Computed values

With r²SCAN+U, we obtain for CuNi3O4 (space group Cmmm) a crystal density of 6.79 g/cm³ and a formation energy ΔEcp relative to the most competing phases of 35 meV/atom.
As measured, LaN (Fm-3m) has a density of 6.73 g/cm³. Calculations on LaN (lanthanum nitride) (space group R3m) with optB86b-vdW yield a crystal density of 6.87 g/cm³ and a formation energy ΔEcp relative to the most competing phases of -178 meV/atom.
Calculations on GdFeNi2 (space group P63/mmc) with DFT-r2SCAN yield a crystal density of 9.16 g/cm³, a formation energy ΔEcp relative to the most competing phases of 14 meV/atom, an atomisation energy per atom of 4.74 eV atom⁻¹ and an electronic density of states at the Fermi level N(EF) of 0.60 per eV per atom.
With DFT-r2SCAN, we obtain for Cs2RbBaBiZrTe3 (space group P21/c) a crystal density of 4.22 g/cm³ and an atomisation energy per atom of 3.29 eV atom⁻¹.
With SCAN, we obtain for ScAgSn (space group F-43m) a crystal density of 6.76 g/cm³ and an electronic density of states at the Fermi level N(EF) of 0.09 per eV per atom.
With r²SCAN+rVV10, we obtain for Li2Sr5Ca10Si4S18 (space group R-3m) a crystal density of 2.83 g/cm³, a formation energy ΔEcp relative to the most competing phases of 50 meV/atom and an atomisation energy per atom of 4.87 eV atom⁻¹.
Experimentally, GeSe (Pnma) has a density of 5.6 g/cm³. Calculations on GeSe (germanium monoselenide) (space group Pmc21) with optB86b-vdW yield a crystal density of 5.28 g/cm³ and a formation energy ΔEcp relative to the most competing phases of 9 meV/atom.
With DFT-HSE06, we obtain for ZnThN2 (space group P4/mmm) a crystal density of 10.04 g/cm³ and a formation energy ΔEcp relative to the most competing phases of 229 meV/atom.
With DFT-r2SCAN, we obtain for Sc6O5 (space group C2/m) a crystal density of 4.37 g/cm³, a formation energy ΔEcp relative to the most competing phases of 72 meV/atom, an atomisation energy per atom of 6.34 eV atom⁻¹ and an electronic density of states at the Fermi level N(EF) of 0.47 per eV per atom.
With DFT-PBEsol, we obtain for La2Y (space group P63/mmc) a crystal density of 6.18 g/cm³, a formation energy ΔEcp relative to the most competing phases of 12 meV/atom and an electronic density of states at the Fermi level N(EF) of 1.73 per eV per atom.
With DFT-r2SCAN, we obtain for K3NaBaW3O12 (space group Ia-3) a crystal density of 4.75 g/cm³, a formation energy ΔEcp relative to the most competing phases of 35 meV/atom and an atomisation energy per atom of 5.66 eV atom⁻¹.
Calculations on GeSiSe2 (space group P21/m) with r²SCAN+rVV10 yield a crystal density of 4.23 g/cm³, a formation energy ΔEcp relative to the most competing phases of 114 meV/atom, an atomisation energy per atom of 3.83 eV atom⁻¹ and an electronic density of states at the Fermi level N(EF) of 0.02 per eV per atom.